Relaxed structures from a DFT study of these cases:
- an O vacancy with added 2 H near the interface of orthorhombic Hf0.5Zr0.5O2(100) on amorphous SiO2
- an O vacancy near the interface of orthorhombic Hf0.5Zr0.5O2(100) on amorphous SiO2

They can include metastable forms and reference structures, such as a clean host or a free molecule. Learned potentials proposed many of the starting structures, and made any amorphous part.

A periodic cell (H2Hf25O173Si37Zr25, charge +1, net moment 1 μB), relaxed in HSE06:
262
Lattice="11.3069 0 0 0.0483 11.343 0 0 0 25.8547" pbc="T T T"
O 9.675 7.972 0.018
O 11.192 10.238 0.046
O 2.876 5.991 0.125
O 6.732 1.055 0.162
O 4.945 7.645 0.245
O 9.302 1.868 0.268
O 0.337 6.771 0.31
O 7.256 8.839 0.264
O 4.895 4.121 0.378
O 2.439 10.911 0.377
Zr 2.402 1.811 0.945
Zr 9.107 4.11 0.931
Hf 1.093 4.963 0.926
Hf 3.548 9.287 1.061
Zr 11.276 8.578 1.199
Hf 5.903 2.769 1.338
Zr 4.633 5.82 1.271
Zr 6.816 10.685 1.274
Hf 10.45 0.583 1.422
Hf 8.21 7.386 1.398
O 8.774 10.732 1.75
O 4.231 1.611 1.784
O 10.898 3.711 1.831
O 6.572 6.193 1.859
O 1.845 8.449 1.876
O 7.67 3.319 2.411
O 1.997 3.389 2.428
O 5.312 10.083 2.417
O 0.91 1.08 2.452
O 3.165 5.576 2.606
O 8.866 5.602 2.587
O 9.884 7.923 2.562
O 6.464 1.017 2.73
O 4.129 7.92 2.691
O 11.014 10.219 2.687
O 0.681 6.157 2.929
O 5.272 4.053 2.972
O 7.47 8.67 2.976
O 3.002 10.744 3.027
O 9.777 1.623 3.088
Zr 4.584 0.503 3.606
Zr 0.235 2.838 3.593
Zr 7.038 5.112 3.628
Zr 2.383 7.312 3.597
Zr 9.242 9.691 3.711
Hf 7.936 1.806 3.995
Hf 3.405 4.071 3.97
Hf 10.279 6.3 4.005
Hf 5.631 8.585 3.974
Hf 1.245 10.874 3.974
O 3.492 1.986 4.45
O 10.335 4.245 4.514
O 5.831 6.53 4.472
O 1.251 8.795 4.503
O 8.086 11.102 4.524
O 0.5 1.276 5.023
O 7.29 3.555 5.036
O 5.046 10.342 5.044
O 2.745 5.803 5.069
O 9.555 8.095 5.057
O 1.664 3.545 5.202
O 8.46 5.826 5.236
O 6.178 1.292 5.311
O 3.972 8.062 5.333
O 10.701 10.376 5.262
O 9.163 2.028 5.734
O 4.682 4.265 5.669
O 0.176 6.545 5.699
O 6.96 8.833 5.686
O 2.465 11.083 5.719
Zr 2.306 1.797 6.256
Zr 9.098 4.076 6.273
Zr 4.573 6.301 6.259
Zr 0.049 8.637 6.25
Zr 6.83 10.894 6.275
Hf 10.355 0.635 6.588
Hf 5.856 2.881 6.622
Hf 1.342 5.128 6.598
Hf 8.103 7.434 6.589
Hf 3.635 9.675 6.638
O 6.408 6.277 7.127
O 1.891 8.565 7.126
O 4.13 1.775 7.157
O 10.92 3.998 7.159
O 8.66 10.847 7.16
O 0.811 1.158 7.595
O 3.1 5.69 7.619
O 7.617 3.454 7.696
O 9.865 7.973 7.65
O 5.399 10.241 7.685
O 11.017 10.229 7.823
O 6.496 1.194 7.947
O 1.974 3.414 7.886
O 8.761 5.709 7.875
O 4.206 8.032 8.015
O 5.249 4.037 8.349
O 0.715 6.28 8.315
O 9.752 1.778 8.391
O 7.492 8.585 8.372
O 3.042 10.859 8.357
Zr 2.406 7.407 8.831
Zr 4.714 0.658 8.94
Zr 0.175 2.91 8.915
Zr 6.946 5.227 8.891
Zr 9.179 9.758 8.862
Hf 1.191 10.905 9.123
Hf 10.184 6.46 9.197
Hf 7.926 1.922 9.3
Hf 3.442 4.003 9.286
Hf 5.686 8.739 9.347
O 5.756 6.654 9.723
O 1.22 8.804 9.677
O 3.521 1.992 9.858
O 10.36 4.424 9.854
O 8.168 11.253 9.891
O 0.545 1.277 10.124
O 2.8 5.836 10.178
O 9.614 8.185 10.269
O 10.659 10.43 10.343
O 5.076 10.502 10.328
O 7.35 3.716 10.379
O 1.585 3.609 10.541
O 8.421 6.006 10.46
O 6.2 1.483 10.617
O 4.007 8.234 10.863
O 4.742 4.283 10.971
O 0.15 6.665 11.018
O 7.003 8.956 11.048
O 2.124 10.83 11.048
O 9.204 2.223 11.096
Zr 4.55 6.333 11.41
Zr 0.072 8.771 11.371
Zr 2.162 1.626 11.534
Zr 9.077 4.278 11.475
Hf 10.103 0.506 11.69
Hf 1.293 5.251 11.742
Zr 6.797 10.994 11.664
Hf 8.165 7.542 11.941
Hf 5.973 3.021 12.059
H 1.88 8.438 12.163
Hf 3.396 9.806 12.161
O 6.371 6.276 12.279
O 8.535 11.156 12.534
O 10.947 4.12 12.57
O 3.017 5.789 12.641
O 0.253 1.559 12.718
O 3.489 0.711 12.88
O 9.88 8.199 12.878
O 11.04 10.307 12.922
O 8.837 5.765 13.016
O 6.093 1.222 13.105
O 5.257 10.294 13.125
O 7.626 3.681 13.203
O 1.945 3.4 13.282
Si 0.342 2.97 13.459
O 4.572 3.334 13.478
O 7.191 8.073 13.709
Si 4.834 0.428 13.775
O 1.181 6.141 13.799
Si 6.125 6.904 13.82
O 4.52 7.117 13.788
Si 10.374 9.278 14.007
O 2.685 9.738 14.026
Si 8.011 4.971 14.187
Si 2.908 6.372 14.247
Si 3.261 3.577 14.344
H 0.487 6.529 14.338
O 6.653 5.684 14.751
O 0.348 8.64 14.758
O 11.135 2.841 14.931
O 3.235 5.009 15.062
O 9.243 9.593 15.108
Si 1.907 8.946 15.179
O 4.723 0.667 15.382
O 2.899 2.446 15.442
O 2.605 7.508 15.367
O 8.973 4.889 15.476
O 0.339 0.369 15.952
Si 11.091 1.856 16.211
Si 4.106 1.852 16.346
O 9.564 7.341 16.427
O 5.109 3.127 16.511
O 9.531 1.686 16.572
Si 9.239 8.932 16.611
O 1.789 9.677 16.625
Si 9.489 5.759 16.764
Si 0.535 10.57 17.12
O 10.894 5.085 17.196
O 10.477 9.697 17.342
O 0.584 2.662 17.355
O 7.512 3.085 17.367
O 7.817 9.124 17.403
O 3.641 1.43 17.842
Si 6.039 3.571 17.76
Si 8.736 2.198 17.877
O 8.595 5.559 18.063
Si 11.138 3.82 18.198
O 6.071 5.146 18.158
O 0.761 0.046 18.485
O 8.18 0.921 18.67
O 9.765 3.119 18.733
Si 7.09 8.903 18.873
O 5.539 2.724 19.035
Si 7.324 5.801 18.996
O 5.477 9.035 19.158
Si 4.215 1.85 19.325
O 7.333 7.372 19.277
O 0.726 4.266 19.429
O 1.312 6.862 19.689
O 7.79 9.957 19.872
Si 8.48 0.039 19.984
O 0.639 9.356 19.951
Si 0.336 10.922 19.964
O 4.635 0.515 20.1
O 10.087 11.152 20.159
O 3.285 2.674 20.38
O 7.47 5.058 20.413
Si 1.2 5.421 20.418
O 3.117 8.682 20.422
Si 1.573 8.214 20.543
Si 4.72 8.777 20.595
O 2.666 5.11 20.98
O 1.024 0.384 21.133
O 8 0.879 21.249
O 5.103 4.321 21.232
Si 3.585 3.89 21.446
O 5.242 7.443 21.351
Si 4.682 0.156 21.684
Si 6.606 4.606 21.7
O 0.192 5.534 21.68
O 5.096 9.939 21.662
O 1.02 7.977 22.053
O 7.266 3.252 22.257
O 3.276 0.387 22.387
Si 7.247 1.655 22.408
O 5.744 1.076 22.478
Si 1.703 0.612 22.565
O 6.521 5.761 22.834
Si 0.44 6.66 22.821
Si 5.492 7.014 22.893
O 3.373 3.631 23.035
O 1.395 2.09 23.15
O 4.111 6.679 23.648
O 10.394 6.785 23.687
O 1.231 10.887 23.678
O 8.065 1.367 23.779
O 1.619 6.269 23.833
O 6.183 8.209 23.763
Si 2.498 2.817 24.13
Si 2.844 6.952 24.649
O 3.295 1.712 24.978
O 2.689 8.474 25.165
Si 7.923 1.886 25.274
Si 10.186 6.437 25.271
Si 5.877 8.668 25.262
Si 1.135 11.073 25.262
O 1.855 3.556 25.482
O 10.677 4.792 25.517
O 7.441 3.389 25.632
O 5.209 10.093 25.65
O 0.579 1.195 25.781
O 8.64 5.887 25.827

A periodic cell (Hf25O173Si37Zr25, charge -2), relaxed in r2SCAN:
260
Lattice="11.3069 0 0 0.0483 11.343 0 0 0 25.8547" pbc="T T T"
O 9.691 7.985 0.018
O 11.194 10.254 0.026
O 6.736 1.047 0.16
O 2.883 5.993 0.166
O 4.951 7.622 0.224
O 7.269 8.828 0.242
O 9.312 1.873 0.28
O 0.357 6.784 0.309
O 4.877 4.102 0.395
O 2.448 10.914 0.376
Zr 2.411 1.844 0.971
Zr 9.112 4.123 0.957
Hf 1.094 4.976 0.982
Hf 3.562 9.309 1.102
Zr 11.298 8.601 1.211
Zr 4.649 5.82 1.318
Zr 6.843 10.674 1.299
Hf 5.904 2.766 1.372
Hf 8.229 7.386 1.414
Hf 10.467 0.61 1.452
O 8.81 10.739 1.734
O 4.247 1.581 1.769
O 10.927 3.664 1.81
O 6.604 6.181 1.848
O 1.871 8.428 1.872
O 7.69 3.309 2.431
O 2.032 3.411 2.433
O 5.309 10.074 2.41
O 0.948 1.086 2.462
O 8.916 5.597 2.561
O 9.911 7.923 2.57
O 6.48 1.012 2.742
O 3.199 5.58 2.671
O 4.166 7.903 2.658
O 11.044 10.237 2.682
O 0.693 6.113 2.921
O 7.475 8.695 2.946
O 5.279 4.026 2.991
O 3.007 10.701 3.017
O 9.785 1.613 3.109
Zr 4.598 0.502 3.638
Zr 0.259 2.853 3.635
Zr 2.43 7.326 3.647
Zr 7.067 5.114 3.661
Zr 9.269 9.7 3.737
Hf 7.942 1.812 4.036
Hf 3.428 4.074 4.037
Hf 10.306 6.3 4.029
Hf 5.648 8.581 3.984
Hf 1.258 10.879 3.999
O 3.478 1.982 4.442
O 10.331 4.241 4.506
O 5.813 6.531 4.462
O 1.23 8.795 4.483
O 8.079 11.104 4.521
O 0.506 1.284 5.042
O 5.058 10.333 5.046
O 7.284 3.556 5.073
O 2.748 5.811 5.135
O 9.568 8.095 5.061
O 1.672 3.561 5.228
O 8.476 5.838 5.209
O 6.175 1.296 5.329
O 3.925 8.087 5.254
O 10.711 10.396 5.268
O 4.682 4.236 5.715
O 0.197 6.518 5.709
O 6.967 8.803 5.668
O 2.48 11.075 5.713
O 9.169 2.01 5.752
Zr 2.301 1.802 6.299
Zr 9.099 4.083 6.311
Zr 4.57 6.34 6.301
Zr 0.066 8.635 6.281
Zr 6.849 10.886 6.306
Hf 10.358 0.631 6.631
Hf 8.116 7.411 6.609
Hf 3.638 9.667 6.636
Hf 5.854 2.868 6.68
Hf 1.359 5.125 6.676
O 6.443 6.204 7.1
O 1.927 8.538 7.124
O 4.145 1.718 7.181
O 10.955 3.958 7.162
O 8.688 10.826 7.159
O 0.829 1.112 7.626
O 9.891 7.94 7.646
O 7.626 3.42 7.739
O 3.145 5.633 7.715
O 5.397 10.222 7.689
O 8.805 5.673 7.848
O 11.027 10.21 7.835
O 1.995 3.38 7.944
O 4.285 7.967 7.872
O 6.532 1.144 7.982
O 0.746 6.266 8.345
O 7.495 8.563 8.321
O 9.746 1.76 8.422
O 5.227 3.949 8.425
O 3.046 10.808 8.379
Zr 6.948 5.211 8.919
Zr 2.491 7.417 8.891
Zr 9.195 9.735 8.899
Zr 4.731 0.631 8.974
Zr 0.166 2.89 8.968
Hf 1.194 10.841 9.15
Hf 10.209 6.44 9.2
Hf 5.694 8.706 9.3
Hf 7.919 1.928 9.366
Hf 3.42 4.014 9.357
O 1.185 8.777 9.641
O 5.691 6.615 9.695
O 10.328 4.382 9.848
O 3.488 1.935 9.968
O 8.257 11.277 9.97
O 0.562 1.213 10.16
O 9.598 8.161 10.231
O 2.731 5.797 10.274
O 5.094 10.448 10.323
O 8.415 5.995 10.421
O 10.696 10.38 10.382
O 7.265 3.704 10.453
O 3.882 8.201 10.549
O 6.174 1.448 10.661
O 1.595 3.547 10.652
O 7.025 8.96 10.943
O 0.062 6.628 11.036
O 9.17 2.215 11.144
O 4.647 4.276 11.077
O 2.185 10.79 11.128
Zr 4.458 6.392 11.448
Zr 2.147 1.566 11.535
Zr 9.028 4.285 11.508
Zr 0.225 8.729 11.467
Hf 10.028 0.44 11.674
Zr 6.755 10.962 11.704
Hf 1.251 5.303 11.849
Hf 8.266 7.578 11.827
Hf 5.913 3.051 12.124
O 6.401 6.384 12.165
Hf 3.396 9.522 12.175
O 10.866 4.041 12.546
O 8.495 11.127 12.604
O 0.241 1.515 12.677
O 3.034 5.787 12.879
O 9.914 8.227 12.871
O 3.467 0.974 12.973
O 8.789 5.855 13.023
O 11.032 10.365 12.977
O 5.189 10.38 13.131
O 6.088 1.278 13.174
O 4.622 7.766 13.163
O 1.891 3.303 13.301
O 7.45 3.838 13.273
Si 0.275 2.922 13.438
O 7.3 8.326 13.526
O 4.542 3.427 13.628
Si 6.115 7.276 13.555
Si 4.791 0.498 13.788
O 0.809 5.927 13.784
Si 10.35 9.306 14.009
O 2.664 9.815 14.047
Si 7.811 5.197 14.153
Si 2.292 6.132 14.343
Si 3.159 3.526 14.402
O 6.495 6.078 14.636
O 0.308 8.697 14.812
O 11.052 2.755 14.916
Si 1.889 8.927 15.117
O 9.23 9.627 15.14
O 2.868 4.891 15.222
O 2.564 7.451 15.216
O 4.742 0.665 15.427
O 2.846 2.363 15.502
O 8.69 5.006 15.506
O 0.378 0.323 15.973
Si 11.078 1.794 16.206
Si 4.094 1.832 16.37
O 9.543 7.368 16.474
O 9.526 1.583 16.618
O 5.057 3.151 16.551
Si 9.253 8.962 16.627
O 1.832 9.587 16.628
Si 9.417 5.779 16.73
O 10.81 5.014 17.069
Si 0.598 10.507 17.118
O 7.503 3.084 17.329
O 0.551 2.629 17.355
O 7.831 9.169 17.442
O 10.502 9.694 17.387
Si 6.039 3.584 17.755
O 3.675 1.403 17.888
Si 8.702 2.176 17.868
Si 11.086 3.817 18.139
O 8.642 5.579 18.123
O 6.097 5.162 18.156
O 0.929 11.31 18.492
O 8.07 0.947 18.694
O 9.732 3.103 18.724
Si 7.108 8.925 18.902
Si 7.341 5.813 19.01
O 5.571 2.75 19.059
O 5.492 9.075 19.19
Si 4.26 1.849 19.349
O 7.324 7.387 19.302
O 0.666 4.339 19.356
O 1.308 6.907 19.698
O 7.829 9.956 19.921
Si 8.473 0.069 19.985
Si 0.351 10.951 19.959
O 10.102 11.273 20.048
O 4.721 0.53 20.137
O 0.563 9.37 20.08
O 3.304 2.658 20.399
O 7.476 5.064 20.427
Si 1.177 5.443 20.386
O 3.105 8.745 20.414
Si 1.571 8.242 20.585
Si 4.715 8.799 20.615
O 2.645 5.094 20.927
O 1.014 0.435 21.132
O 5.09 4.357 21.212
O 8.017 0.874 21.283
Si 3.578 3.901 21.445
O 5.208 7.442 21.352
Si 4.703 0.164 21.721
Si 6.593 4.614 21.703
O 0.194 5.54 21.671
O 5.099 9.941 21.702
O 1.094 7.949 22.107
O 7.243 3.253 22.255
O 3.274 0.406 22.368
Si 7.26 1.659 22.443
O 5.761 1.067 22.54
Si 1.703 0.653 22.57
O 6.515 5.77 22.835
Si 0.472 6.63 22.851
Si 5.472 7.016 22.905
O 3.385 3.665 23.036
O 1.406 2.141 23.133
O 4.095 6.655 23.645
O 10.416 6.786 23.689
O 6.167 8.22 23.75
O 1.232 10.925 23.674
O 8.1 1.394 23.796
O 1.639 6.201 23.857
Si 2.509 2.848 24.147
Si 2.844 6.939 24.685
O 3.304 1.716 24.954
O 2.682 8.472 25.151
Si 7.928 1.894 25.305
Si 10.198 6.446 25.285
Si 5.877 8.665 25.268
Si 1.142 11.094 25.271
O 1.872 3.586 25.485
O 10.692 4.803 25.528
O 7.434 3.397 25.64
O 5.201 10.089 25.642
O 0.591 1.22 25.779
O 8.641 5.9 25.799
